Crystal  Symmetry  Case  Method  Remark  Result
ordered In0.4Al0.6P0.2As0.8  R3m, no. 160  neutral vacancy on the Al sublattice (next to 3 As and 1 P), periodic cell with 40 atoms  DFT (r2SCAN)  doubtful: the moment doesn't fit the electron count, so bands are partly filled on this k-mesh  net spin moment of the cell 1.216 μB; largest spin moment on one atom 0.413 μB
ordered Sn0.5GeSi1.5N4  R-3m, no. 166  P atom occupying a N lattice site (next to 1 Ge and 3 Si), 1 out of 16  DFT (r2SCAN)  -  substitution energy 3.16 eV
Ge2As2Te5  P-3m1, no. 164  -  PBE0-1/3  -  calculated widest gap near the Fermi level 1.362 eV; calculated gap between filled and empty levels 1.362 eV
A15 Nb3Pt  Pm-3n  Y substituting for Nb, 1 in 24  r2SCAN+D3(BJ)-ATM  -  density of states within about 0.4 eV of the Fermi level 0.957 states/eV per atom